DFT results

La5IrAu2 (Pbam) was studied in r²SCAN+rVV10, where its calculated E_gap equals 0.00 eV. Within r²SCAN, La4Zn3O9 (C2/c) is found to have a net magnetic moment μ of 0.00 μ_B/atom. Within r²SCAN0, Sr2Zr7O16 (R-3) is found to have a total (electronic + ionic) dielectric constant of 18.3. B1 MgSe was studied in DD-r²SCANH with spin-orbit coupling, where its calculated E_gap equals 3.26 eV. Measurements on MgSe (zincblende, F-43m) find a band gap of 4.0 eV. Within r²SCAN+rVV10, the (001) surface of La5Ge2C2 (Pnma) (remark: perhaps lowered by a distortion) is found to have a γ_surf of 1.01 J/m^2. Within PBE0, CuZr7O16 (P1) is found to have a calculated E_gap of 3.01 eV. Within r²SCAN, LaGd7Nb8O32 (C2) is found to have a crystal density of 6.72 g/cc, a ΔE vs. competing phases of 3 meV per atom and an atomisation energy per atom of 7.05 eV/atom. the (10-10) Mn4Sb3Te surface (P-6m2) was studied in RPBE (remark: on the Sb side of (10−10), next to Mn and Sb), where its RPBE energy of N2 fragments coadsorbed on neighboring sites equals 3.40 eV. Within r²SCAN+rVV10, BiSc7S5 (Cmcm) is found to have a crystal density of 4.57 g/cc, a ΔE vs. competing phases of 17 meV per atom, an atomisation energy per atom of 5.45 eV/atom and a D(EF) of 0.64 per eV per atom. Within r²SCAN+rVV10, Sr8MgMn15Sb16 (Cm) is found to have a bulk modulus K of 46 GPa. Cu2MgSiSeS3 (Cm) was studied in r²SCAN, where its mean atomic volume equals 19.4 Å^3/atom. Within r²SCAN+rVV10, Au3Tl3P2 (R-3m) is found to have a formation energy from the elements of -0.02 eV/atom. Cu2TiS4 (Imma) was studied in HSE, where its calculated E_gap equals 0.00 eV. Within r²SCAN, WNi2 (Immm) is found to have a mean atomic volume of 12.1 Å^3/atom. SrGa2S4 (Cccm) was studied in r²SCAN, where its ion-clamped dielectric constant (r²SCAN) equals 4.85. Cu16Cd7GeSi8Se24S8 (Cm) was studied in r²SCANh, where its net magnetic moment μ equals 0.00 μ_B/atom. Within r²SCAN, the (010) BiInTa2O8 surface (P2/c) is found to have a γ_surf of 0.78 J/m^2. cubic double perovskite Sr2AlTaO6 was studied in r²SCAN, where its energy gain on self-trapping of an excess electron equals 0.38 eV, its self-trapped electron level depth equals 1.37 eV and its self-trapping energy EST of an electron polaron on a metal or metalloid atom equals 0.38 eV. CsCl-type ThBi was studied in r²SCAN, where its shear modulus μ equals 35 GPa and its E-modulus equals 91 GPa. SnGe2O6 (C2) was studied in HSE, where its calculated smallest valence-to-conduction band separation at the same k-point equals 4.62 eV. Ca7GaNb8F48 (P-1) was studied in HSE, where its calculated E_gap equals 0.00 eV. Within r²SCAN, Ba2Sb2O7 (P-1) is found to have an ion-clamped dielectric constant (r²SCAN) of 3.50. NiPtAl2 (P4/mmm) was studied in r²SCAN, where its majority-minus-minority spin polarisation of the current equals 0.00 %, its smallest principal plasma frequency equals 6.70 eV, its intraband plasma frequency maximised over crystal directions equals 7.29 eV, its resistivity scaling figure of merit ρ0 × λ equals 8.4 10⁻¹⁶ Ω m², its ρ × λ (best axis) equals 8.3 10⁻¹⁶ Ω m² and its resistivity–mean free path product along the least favorable axis equals 8.8 10⁻¹⁶ Ω m². the (114) Nb12InSn3 surface (Pmmm) was studied in r²SCAN, where its γ_surf equals 1.95 J/m^2.